Calculated properties

Cu₂Ni₁₃V₃ (space group Cmmm); r2SCAN meta-GGA; shear modulus: 98 GPa; Young's modulus: 257 GPa